Interstitial rhodium in wurtzite GaN (P6$_{3}$mc, no. 186) (charge +2, spin 1/2, about Cs symmetry, nucleus: Ga with 4 N at 1.92 to 1.96 Å, 3.88 Å from the atom with the most spin) was studied in HSE06, where its ⁶⁹Ga quadrupolar coupling constant C$_{Q}$ equals 12.2 MHz, its η equals 0.48, its net spin within the atom's Voronoi cell equals 0.009 electrons, its site-projected net spin of s character (PAW sphere) equals 0.002 electrons, its p-projected spin magnetization within the atom's PAW sphere equals 0.005 electrons and its d-projected spin magnetization within the atom's PAW sphere equals 0.002 electrons.